DFT results

Compound  Case  Theory  Result
interstitial H at the (110) twin boundary in MnP-type NiSi  most stable site, one solute atom per 0.68 nm²  r²SCAN  shortest H-Ni distance from the solute 1.66 Å; shortest H-Si distance from the solute 1.89 Å; Bader charge on the H solute atom -0.29 e; Voronoi volume of the H solute 7.5 Å^3
interstitial H at the Σ9 (221)[1-10] symmetric tilt grain boundary in CsCl-type NiAl  lowest-energy site, one solute atom per 0.74 nm²  r²SCAN  shortest H-Ni distance from the solute 1.60 Å; shortest H-Al distance from the solute 2.01 Å; Bader charge on the H solute atom -0.61 e; Voronoi volume of the H solute 7.8 Å^3